DFT results

1. Ba5Ga2Sb [Fmmm], potassium-on-barium substitution (4-fold site), sublattice concentration 1/20: DFT-PBEsol density of states within about 0.4 eV of the Fermi energy 0.951 states/eV per atom